{"compound": "Cd2ZnO3", "space_group": "Imm2", "method": "HSE06", "remark": "or more", "smallest HSE06-calculated vertical energy difference between the electron band and the next band near the CB edge [eV]": 3, "HSE06 minimum same-k energy spacing from the lowest conduction band to the next near the conduction band minimum (up to 5 eV) [eV]": 5.00}